- Zr₃C [R-3m], (0001) surface: r²SCAN surface energy 1.66 J/m²
- ErSi [Pnma]: r²SCAN density 7.80 g/cm³, energy above competing phases -70 meV/atom, states at Fermi level 0.42 per eV per atom; vs expt.: density = 7.874 g/cm³ (FeB type, X-ray)
- ordered AgIn₀.₅Ga₀.₅Se₂ [I-4]: r²SCAN+rVV10 bulk modulus 56 GPa
- ZrAuIn [F-43m]: r²SCAN energy of the cheapest swap of two unlike atoms 2.38 eV
- Ag2Te2Se [R-3m]: r²SCAN+rVV10 bulk modulus 60 GPa
- Hf₄NbN₅ [I4/m]: r²SCAN surface energy of the lowest termination of the easiest face 1.61 J/m², work function of the lowest termination of the easiest face 2.23 eV
- Bi₂Sn₂Te₅ [P-3m1], neutral vacant tellurium site, tellurium chemical potential at its upper limit: r²SCAN+rVV10 formation energy 1.81 eV
- Bi₂SeS₂ [R-3m]: HSE06+D3 formation energy -0.38 eV per atom